DFT results

Compound & Space group & Case & Theory & Remark & Result \\
\hline
CdZnS2 & Pmn2_1, no. 31 & constrained to the HgZnS2 lattice & HSE06 & - & average nearest-neighbour interatomic distance 2.400 Å; ⟨dNN⟩ (Cd site, 4-fold coordination) 2.539 Å \\
BaZnO2 & Cmcm, no. 63 & at a pressure of 8 GPa & PBEsol & doubtful: differences from other cells or methods may come from unequal k-meshes, smearings or other settings & lowest optical phonon frequency at Γ (imaginary shown as negative) 31.48 cm-1 \\
HfWZr2C4 & Pmmm & - & r²SCAN & - & formation energy from the elements -0.8 eV per atom \\
VFeCoGa & F-43m, no. 216 & ε_biax = +1.6% in the (001) plane & SevenNet-0 (machine-learned potential) & - & energy relative to the unstrained structure 2.607 meV atom⁻¹; mean in-plane stress (negative in compression) 2.319 GPa \\
KTiO3 & C2/m, no. 12 & - & HSE06 & - & computed lowest direct bandgap 3.555 eV \\
Ca2ZrPbO6 & R3, no. 146 & - & SevenNet-0 (machine-learned potential) & - & Hill shear modulus 53.73 GPa; aggregate Young's modulus Y (VRH) 139.9 GPa; elastic stiffness c11 212.2 GPa; elastic stiffness c12 103.6 GPa; elastic stiffness c13 77.91 GPa; elastic stiffness c33 147.0 GPa \\
AgGaSe2O8 & C2/m, no. 12 & - & HSE06 & doubtful & directionally averaged hole effective mass (harmonic mean) 3.677 m_e \\
SnSi2Ge3 & P3m1 & -1.5% biaxial strain in the (0001) plane, other dimensions held & HSE06 & doubtful & computed lowest direct bandgap 0.399 eV \\
SrGaAlS4 & P4/nbm, no. 125 & - & Hartree-Fock & - & bulk modulus B 33 GPa \\
AlTe & Fm-3m, no. 225 & - & MS2 & - & volume per atom 24 Å³/atom \\
PdPtH6 & R-3 & - & rSCAN & - & DOS within ~0.2 eV of EF 0.125 states/eV per atom \\
MnAs4 & P-1, no. 2 & - & SevenNet-l3i5 (machine-learned potential) & doubtful & bulk modulus B 81 GPa \\
CdAlBiS & R3m & - & LDA & - & bulk modulus B 53 GPa \\
MgAg2SnSSe3 & Cm, no. 8 & - & PET-OMat-S (machine-learned potential) & without LO-TO splitting & highest Γ-point phonon frequency 299 cm-1 \\
NaSrSCl & R3m, no. 160 & - & LDA & - & computed lowest direct bandgap 2.943 eV \\
NiNO2F6 & Cmmm & at 1.5 GPa & PBEsol+SOC & - & magnetization M 0.1 Bohr magnetons per atom \\
Hg4STe3 & Cm, no. 8 & - & PET-OMat-S+D3(BJ) (machine-learned potential) & - & volume per atom 33 Å³/atom \\
ZnBi2TiO6 & R3 & - & r2SCAN+D3(BJ)-ATM & - & computed band gap 3.1 eV \\
Be3Zn2S5 & R3m, no. 160 & - & PET-OMat-S (machine-learned potential) & - & elastic stiffness c44 41.05 GPa; Poisson's ratio (Voigt–Reuss–Hill average) 0.257; longitudinal sound velocity vl (polycrystalline) 6.733 km/s; polycrystalline transverse sound velocity 3.850 km/s; Debye temperature (elastic) 497.9 K \\
AgCuZn2 & P6_3/mmc, no. 194 & constrained to the MgCuZn2 lattice & PBEsol & - & DOS within ~0.2 eV of EF 0.363 states/eV per atom \\
YCu3Ge & P4mm, no. 99 & - & GAM & - & computed band gap 0.0 eV \\
In2Al5As4P3 & R3m, no. 160 & ε_biax = +0.5% in the (0001) plane & r²SCAN & - & total (electronic + ionic) dielectric constant 11 \\
MgLaNi2Ge2 & P-3m1, no. 164 & - & PBEsol & - & DOS within ~0.2 eV of EF 0.646 states/eV per atom; Hill shear modulus 54.81 GPa; aggregate Young's modulus Y (VRH) 139.9 GPa; elastic stiffness c11 199.8 GPa; elastic stiffness c12 69.15 GPa; elastic stiffness c13 62.14 GPa \\
Mg2PbGeN4 & Pmn2_1, no. 31 & constrained to the Mg2SnGeN4 lattice & PBEsol & doubtful & mean electronic dielectric constant ε∞ 6.771; mean long-wavelength refractive index 2.602 \\